Simulation summary

[r2SCAN+rVV10] H/Si(110) at a coverage of one H on every top-layer Si atom, etch step H2O2(g) → H2O (near the surface, with no covalent bond to it) + O (on the site's own Si and its neighbour Si), with the surface's Si-Si (the named bond) parted (the first reaction of H2O2 near the Si-Si chain bond of (*Si)(*SiH)Si(OH)2; once the site has reacted with 1 H2O), 1.25 nm² cell: TS bond distance of the O–O bond cleaved in the reaction = 1.68 Å, lower bound on the imaginary frequency of the transition state = 333 1/cm